Computed values

r²SCAN+rVV10 predicts that Ru substituting for In in AuIn2 (space group Fm-3m) (25% Ru) has an average DOS within approximately ±0.4 eV of the Fermi level of 0.660 states/eV per atom.
HSE06 predicts that YNiAu intermetallic (space group No. 14) has an average DOS within approximately ±0.4 eV of the Fermi level of 0.492 states/eV per atom.
PBEsol predicts that a neutral cobalt vacancy (VCo) (next to 8 Co and 4 Pd) in Co3Pd intermetallic (space group No. 123) (supercell size: 32 atoms) has an average DOS within approximately ±0.4 eV of the Fermi level of 1.099 states/eV per atom, a degree of spin polarisation around EF of -64.45 %, a net spin magnetic moment per cell of 41.83 μB and a largest local spin magnetic moment μ_spin of 1.840 μB.
LDA gives an antimony substitutional on selenium (SbSe) (5-fold site) in In4Se3S2 (space group No. 12) (11.1% Sb substitution) an average DOS within approximately ±0.4 eV of the Fermi level of 0.238 states/eV per atom.